A nitrogen substitutional on oxygen (NO) in ZnO (zinc monoxide) (charge state 0, Cs symmetry, close to C3v) was studied in r2SCAN, where its mean distance from N to 4 Zn neighbours (for the defect's N) equals 1.950 Å and its net spin moment equals 1 μB.